{"formula": "free-standing HfO2 slab (parent phase: antipolar orthorhombic Pbca, orientation: (211), cation layers: 5)", "case": "reference cell for hkl: 10.0 × 5.2 × 5.0 Å, adsorbate loading per face: 4 H2O per 89 Å²", "xc": "r2SCAN+rVV10", "remark": "not checked against measurements; sensitive to the arrangement of H", "mean bond length in cation layer 1 (counted from the face with the higher vacuum level) [Å]": 2.135, "mean bond length in cation layer 2 (counted from the face with the higher vacuum level) [Å]": 2.132, "mean bond length in cation layer 3 (counted from the face with the higher vacuum level) [Å]": 2.132, "mean bond length in cation layer 4 (counted from the face with the higher vacuum level) [Å]": 2.132, "mean bond length in cation layer 5 (counted from the face with the higher vacuum level) [Å]": 2.130}
{"formula": "free-standing ZrO2 slab (parent phase: monoclinic P21/c, orientation: (011), cation layers: 8)", "case": "O → NH substitution, 3 per 38 Å² on each side", "xc": "r2SCAN+rVV10", "remark": "not checked against measurements", "mean bond length in cation layer 1 (counted from the surface, mean of both faces) [Å]": 2.108, "mean bond length in cation layer 2 (counted from the surface, mean of both faces) [Å]": 2.162, "mean bond length in cation layer 3 (counted from the surface, mean of both faces) [Å]": 2.146, "mean bond length in cation layer 4 (counted from the surface, mean of both faces) [Å]": 2.141}